Calculated properties

Within r²SCAN, Hf$_{2}$Zr$_{3}$C$_{2}$N$_{3}$(110) (I4/mmm) (slab thickness = 4.6 Å) is found to have an avg. NN distance r$_{NN}$ of 2.214 angstrom, a z$_{max}$ − z$_{min}$ of the slab's atomic positions of 2.351 angstrom and a smallest interatomic separation of 2.191 angstrom.
Within WC, Ag3Cu (P4/mmm) is found to have an enthalpy of formation of 0.06 eV atom⁻¹.
Gd substituting for Ti in cubic SrTiO3 (Pm-3m) (7.14% Gd) was studied in HSE06, where its total spin magnetic moment of the cell equals 6 μ_B and its largest on-site spin moment equals 6.789 μ_B.
Within PBEsol, V$_{\mathrm{Sb}}^{×}$ in a sheet of MgSb$_{2}$F$_{8}$ (33-site supercell) is found to have an E$_{vac}$ − E$_{CBM}$ of 7.26 eV.
Pd$_{2}$AgGa(110) (P4/mmm) (slab thickness = 6.2 Å) was studied in mBEEF, where its WF equals 4.59 eV.
Ge$_{\mathrm{C}}$ (site 4 of 4) in Ta$_{7}$NbC$_{4}$ (P3m1) (1 out of 16) was studied in HSE06, where its theoretical highest occupied to lowest unoccupied eigenvalue gap equals 0.000 eV.
Within PBEsol, WPtAu (P4/nmm) is found to have an electronic DOS in a window of about ±0.2 eV centered on the Fermi energy of 0.433 states/eV per atom, a shear modulus (VRH average) of 68.14 GPa, a Young's modulus E in the Hill approximation of 186.9 GPa, a second-order elastic constant C$_{11}$ of 433.6 GPa, a second-order elastic constant C$_{12}$ of 148.1 GPa and a second-order elastic constant C$_{13}$ of 178.6 GPa.
nickel fluoride (Cmmm) was studied in r²SCAN, where its largest on-site spin moment equals 1.739 μ_B. Measurements on NiF2 (tetragonal, P42/mnm) find an ordered moment of 2 μB (for Ni, 23 K).
Within HSEsol, V$_{\mathrm{Mg}}^{×}$ (site 2 of 3) in Mg$_{5}$Pd (P4/mmm) (24-site supercell) is found to have an electronic DOS in a window of about ±0.4 eV centered on the Fermi energy of 0.317 states/eV per atom.
RbZnI$_{3}$(001) (C2/m) (slab thickness = 5.8 Å) was studied in r2SCAN+D3(BJ)+SOC (remark: doubtful: it includes the strain energy of another functional's geometry), where its surface formation energy equals 0.10 J/m^2.
Zr$_{2}$Sn(11$\bar{2}$0) (P6$_{3}$/mmc) (slab thickness = 10.0 Å) was studied in PET-OMat-S (machine-learned potential), where its surface formation energy equals 1.22 J/m^2.
The (11-20) surface of Hf4GeC2P (P-6m2) (6.6 Å film) was studied in HSE06, where its WF equals 3.36 eV.
Hf$_{2}$CoSn(100) (P2$_{1}$/m) (slab thickness = 10.9 Å) was studied in HSEsol, where its theoretical energy band gap equals 0.00 eV.
Sr$_{2}$Bi$_{3}$(001) (Pnna) (slab thickness = 9.9 Å) was studied in HSEsol, where its theoretical energy band gap equals 0.00 eV.
Within HSE06, Ge$_{5}$Se$_{5}$S (Cm) (remark: doubtful: it includes the strain energy of another functional's geometry) is found to have an enthalpy of formation of -0.12 eV atom⁻¹.
CsTlO$_{2}$ (R$\bar{3}$m) was studied in HSE06, where its theoretical largest gap near E$_{F}$ equals 2.059 eV and its theoretical highest occupied to lowest unoccupied eigenvalue gap equals 2.059 eV.
Within r2SCAN+SOC, Sr$_{2}$CaInN (P4/mmm) is found to have an electronic DOS in a window of about ±0.4 eV centered on the Fermi energy of 0.775 states/eV per atom.
Ti$_{6}$In$_{2}$N (P4/mmm) was studied in r²SCAN, where its electronic DOS in a window of about ±0.4 eV centered on the Fermi energy equals 1.079 states/eV per atom.
Pt$_{\mathrm{Co}}$ in ScNbCo$_{4}$ (F$\bar{4}$3m) (1 out of 16) was studied in r2SCAN+rVV10, where its substitution energy equals -0.99 eV.
W$_{\mathrm{Bi}}$ (site 1 of 2) in InBi$_{4}$Te$_{7}$ (P$\bar{3}$m1) (doped with 25% tungsten) was studied in r2SCAN+D3(BJ), where its electronic DOS in a window of about ±0.4 eV centered on the Fermi energy equals 0.419 states/eV per atom.
Ga substituting for Sn (5-fold site) in Sr2Rh4Sn3Sb (C222) (1 in 9) was studied in r²SCAN, where its substitution energy equals 0.01 eV.
Within r2SCAN+rVV10, MgPbBr$_{4}$ (P2/m) (remark: doubtful) is found to have an electron band mass of 0.58 mₑ.
Within PET-OMat-S (machine-learned potential), V$_{\mathrm{As}}^{×}$ in BaTiAs$_{2}$O$_{8}$ (P$\bar{3}$) (pure-element reservoirs, 36-atom supercell) is found to have a defect formation energy of 6.82 eV.
Within PBEsol, Cu substituting for Zn (site 3 of 3) in Ag2CdZn3Ga2S8 (P1) (1 in 6) (remark: doubtful: the moment doesn't fit the electron count, so bands are partly filled on this k-mesh) is found to have a total spin magnetic moment of the cell of 0.521 μ_B and a largest on-site spin moment of 0.135 μ_B.